Calculated properties

| Compound | Symmetry | Theory | Net moment [μB/atom] |
|---|---|---|---|
| monoclinic TiYO3F | C2/m, No. 12 | r2SCAN meta-GGA | 0.0 |
| monoclinic NiFeAs | Pm, No. 6 | r2SCAN meta-GGA | 0.0 |
| Ti8Si | I4/mmm | r2SCAN meta-GGA | 0.0 |
| Li4YAs2 | R-3m | r2SCAN meta-GGA | 0.0 |
| cubic Ga2Ti6O | Fm-3m, No. 225 | r2SCAN meta-GGA | 0.0 |
| orthorhombic Hg2MgSe3 | Imm2, No. 44 | HSE06 hybrid DFT | 0.0 |
| monoclinic ZrMg2O4 | C2/m, No. 12 | r2SCANh | 0.0 |
| tetragonal Cu3Sc2 | I4/mmm, No. 139 | r2SCAN meta-GGA | 0.0 |